[r²SCAN+U+rVV10] (NH4)2TiF5 in Pnma: ρ = 2.26 g/cc